Simulation summary

crystal  case  functional  remark  result
methyl-terminated amorphous SiO₂ with residual OH (2.8 Si-CH₃ and 1.4 OH per nm²), a model of SiOCH  reaction OH* + pyrrole → NC4H4* + H2O, 1.45 nm² surface unit cell, gas-phase pressure of 10 Pa  transition-state theory on optB88-vdW//r2SCAN+rVV10  r2SCAN+rVV10 missed its lab check on sticking probabilities; one patch of a glass that a learned potential made; the slab may have a lower form  Arrhenius activation energy for reaction from the adsorbed state (250 °C) 1.93 eV; base-10 logarithm of the unimolecular rate constant from the adsorbed state in s⁻¹ at 250 °C -6.8; common logarithm of the rate coefficient for the reverse process (per second) at 250 °C -1.2; base-10 logarithm of the reactive sticking coefficient, 250 °C -16.3
amorphous Si₃N₄ film surface with NH₂ and NH site densities of 4.3 and 4.3 nm⁻², respectively  reaction N-H* + GeCl4 → N-GeCl3* + HCl, 1.16 nm² surface unit cell, gas-phase pressure of 10 Pa  transition-state theory on r2SCAN+rVV10  this method missed its lab check on sticking probabilities; includes a surface proton's move; its edge-sharing tetrahedra may be unusually reactive; one patch of a glass that a learned potential made; the slab has a lower form  Arrhenius activation energy for reaction from the adsorbed state (250 °C) 0.69 eV; log10 of the prefactor of the reaction from the adsorbed state in s⁻¹ at 250 °C 12.1; base-10 logarithm of the unimolecular rate constant from the adsorbed state in s⁻¹ at 250 °C 5.4
bare Ru(0001)  reaction MoCl5 → MoCl4* + Cl* at a full inhibitor layer of butanethiol (bound by BuSH → C4H9S* + ½ H2; 5.7 per nm²), 1.57 nm² cell, gas at 10 Pa  transition-state theory on rev-vdW-DF2//r2SCAN+rVV10  not checked against measurements; each molecule is taken to wait as the bound ion; from a constrained structure, not a true saddle; its electronic state is in doubt; the adsorbed precursor is ionized, so this holds only at about one per cell; the inhibitors move aside, over an unknown barrier; the top may be a constrained point on the way into the layer; with estimated vibrations  Arrhenius activation energy for reaction from the adsorbed state (400 °C) 2.73 eV; base-10 logarithm of the unimolecular rate constant from the adsorbed state in s⁻¹ at 400 °C -8.0
clean W(110) surface  reaction HfCl4 → HfCl4* (between the inhibitors) at a full inhibitor layer of butyl(dimethylamino)dimethylsilane (bound by SiMe2(nBu)(NMe2) → SiC8H20N* + ½ H2; 2.0 per nm²), less one molecule per cell,, 1.48 nm² surface unit cell, gas-phase pressure of 10 Pa  transition-state theory on r2SCAN+rVV10  not checked against measurements; from a constrained structure, not a true saddle; the top may be a constrained point on the way into the layer; with estimated vibrations  Arrhenius activation energy for reaction from the adsorbed state (250 °C) 0.08 eV; log10 of the prefactor of the reaction from the adsorbed state in s⁻¹ at 250 °C 12.1; base-10 logarithm of the unimolecular rate constant from the adsorbed state in s⁻¹ at 250 °C 11.3; common logarithm of the rate coefficient for the reverse process (per second) at 250 °C -9.3; base-10 logarithm of the reactive sticking coefficient, 250 °C -0.7